Simulation summary

[DFT (PBEsol)] Sn7Ge3PbSi in P3m1, at 4.5 GPa: atomic volume = 28.5 Å³ per atom